Simulation summary

1. reaction Ru(Me-amd)(CO)2* → Ru(Me-amd)(CO)* + CO* on Al-terminated RuAl(100), Me-amd: N,N'-dimethylacetamidinate: rev-vdW-DF2 (remark: this method missed its lab check; the saddle has no imaginary mode on a rigid slab; the barrier may be too low, as DFT didn't follow the whole path) ETS − EIS, with the adsorbed reactant as initial state 1.51 eV
2. splitting of chemisorbed Si3H8 into adsorbed SiH3SiH2SiH2 and a hydrogen adatom on Si-terminated Mo3Si(110): r2SCAN+rVV10//rev-vdW-DF2 (remark: the same calculation in rev-vdW-DF2 missed its lab check; it probably has a faster way to split) ETS − EIS, with the adsorbed reactant as initial state 0.20 eV, transition-state level on the energy profile, with the gas-phase reactant as zero -2.06 eV